Within r2SCAN, La2Au7Al3 (P2/m) is found to have a formation energy of -0.68 eV/atom.
Within r²SCAN+U, TlNiSO4 (P21/m) is found to have a formation energy of -1.24 eV/atom.
Rb3Pm2HoSe6 (C2/m) was studied in r²SCAN+rVV10, where its formation energy equals -2.03 eV/atom.
Within r2SCAN, Mg2Pd2InGa (Pmc21) is found to have a formation energy of -0.52 eV/atom.
Within r2SCAN, V2Ni9Al (P4/mmm) is found to have a formation energy of -0.28 eV/atom.
KAg5Cl6 (C2/m) was studied in r2SCAN, where its formation energy equals -0.90 eV/atom.
Within r²SCAN+U, UMoO5 (Pcca) is found to have a formation energy of -2.75 eV/atom.
SrPd2P (Pnma) was studied in r2SCAN, where its formation energy equals -0.84 eV/atom.
LuIrSi (Pnma) was studied in r2SCAN, where its formation energy equals -1.18 eV/atom.
Within r2SCAN, HfCuGe (P63/mmc) is found to have a formation energy of -0.48 eV/atom.
Within r²SCAN+U+rVV10, CdNi2Cl6 (P-31m) is found to have a formation energy of -1.13 eV/atom.
Sr5NbN5 (Pbcm) was studied in r2SCAN, where its formation energy equals -1.09 eV/atom.
Within r²SCAN+rVV10, Tl3Mg2Br7 (Cmmm) is found to have a formation energy of -1.29 eV/atom.
Ba2Ag2In3 (C2/m) was studied in r2SCAN, where its formation energy equals -0.40 eV/atom.
Within r²SCAN+rVV10, La2YBi2 (P4/mbm) is found to have a formation energy of -1.03 eV/atom.
Within r2SCAN, ZrTi4Ni (P4/mmm) is found to have a formation energy of -0.09 eV/atom.
Rb2USi3O9 (P63/m) was studied in r²SCAN+U, where its formation energy equals -3.10 eV/atom.
Within r2SCAN, Ce2Pd21Si6 (Fm-3m) is found to have a formation energy of -0.73 eV/atom.
Y4AgSe2S (P2/m) was studied in r2SCAN, where its formation energy equals -1.61 eV/atom.
Within r²SCAN+rVV10, Cs8PaO6 (R-3) is found to have a formation energy of -1.94 eV/atom.
La2GeTe (R-3m) was studied in r²SCAN+rVV10, where its formation energy equals -1.49 eV/atom.
aluminium iodate (P63) was studied in r2SCAN, where its formation energy equals -0.86 eV/atom.
Within r2SCAN, CsCoPu2S4 (Cmcm) is found to have a formation energy of -1.71 eV/atom.
KMnTiSe3 (P-1) was studied in r2SCAN, where its formation energy equals -1.27 eV/atom.